Crystal & Symmetry & System & Functional & Remark & Result \\
\hline
Zr$_2$TiSiO$_8$ & Cmmm & - & PBEsol & - & calculated band gap 1.57 eV \\
Ga$_4$Sb$_3$Bi & P$\bar{4}$3m & +1.6% isotropic strain within the (001) plane & PBE & - & mass per unit volume 5.643 g/cm^3; mean nearest-neighbour (NN) spacing 2.725 Å; distance from gallium to the closest atom in its first coordination shell 2.718 Å; distance from Ga to its farthest first-shell neighbor 2.772 Å; ε$_⊥$ (normal to the (001) plane) -1.436 % \\
Al2InGa3Sb6 & P31m & -1.2% biaxial strain in the (0001) plane & MACE-MPA-0 (machine-learned potential) & - & atomic volume 30.2 Å^3/atom \\
Ge$_2$SiN$_4$ & I$\bar{4}$2d & -1.5% isotropic strain within the (100) plane & r²SCAN & - & calculated lowest direct bandgap 3.294 eV \\
GeAsSe & - & 2D slab, in-plane ε$_{xx}$ = ε$_{yy}$ = +2% & HSE06+D3(BJ) & - & calculated band gap 2.62 eV \\
YAlSi2O7 & C2/m & - & WC & doubtful: it includes the strain energy of another functional's geometry & formation energy from the elements -3.12 eV atom⁻¹ \\
Ge$_3$Pb$_3$C$_2$ & R3m & - & PBE & - & formation energy from the elements 0.58 eV atom⁻¹ \\
Ga$_7$N$_2$P$_3$As$_2$ & Imm2 & - & PET-OMat-S (machine-learned potential) & - & incompressibility 84 GPa \\